Within DD-PBE0 on HSE06 geometries, an interstitial Sc atom in Si (charge +1, spin 1, about C3v symmetry, nucleus: Si with 4 Si at 2.32 to 2.35 Å, 4.83 Å from the atom with the most spin, mean of 3 alike) (remark: the ground state is unsure) is found to have a local spin population from Voronoi analysis of 0.006 electrons.